Calculated properties

InAu2Bi [#59] / PBEsol / lowest optical phonon at the zone centre (negative if imaginary): 24.39 cm⁻¹
ZnAlPSe [#160] / PET-OMat-S (machine-learned potential) / lowest optical phonon at the zone centre (negative if imaginary): 78.21 cm⁻¹